Computed values

At the DFT-r2SCAN level, the (101) surface plane of tetragonal SrGa6 (No. 125) (9.5 Å slab) (remark: doubtful: the cells may differ in a second way, such as a distortion that only some of them made, so their differences needn't come from the stated change) shows an E_vac − EF of 3.8 eV.
At the DFT-PBEsol level, a (110) film of Pd8Cu (film thickness ~12 Å, {100}-oriented with respect to the parent cubic axes, Ni in place of the outermost Pd) shows an E_vac − EF of 4.8 eV.
According to DFT-HSE06, the (100) surface plane of tetragonal Pd7In (No. 139) (9.8 Å slab) has an E_vac − EF of 4.9 eV.
At the DFT-r2SCAN level, the (101) surface plane of tetragonal ZrNb2N (No. 129) (9.4 Å slab) shows an E_vac − EF of 3.8 eV.
According to DFT-PBEsol, a (10-10) film of CoAuSn4 (film thickness ~8 Å, {211}-oriented with respect to the parent cubic axes, In in place of the outermost Sn) (remark: doubtful: a label or description may not fit the structure that was computed) has an E_vac − EF of 4.3 eV.
At the DFT-PBEsol level, a (110) film of Ca2Pd2In3 (thickness ≈ 8 Å, indices referred to the ordered cell, Ba substituted for the outermost Ca) shows an E_vac − EF of 2.4 eV.
According to DFT-PBEsol, the (110) surface plane of tetragonal V4Fe5Ga (No. 123) (6.0 Å slab) has an E_vac − EF of 4.8 eV.
According to DFT-HSE06, the (010) surface plane of orthorhombic dimolybdenum carbide (No. 58) (10.4 Å slab) has an E_vac − EF of 3.7 eV. Experiment gives Mo2C (phase not stated) a work function of 4.74 eV.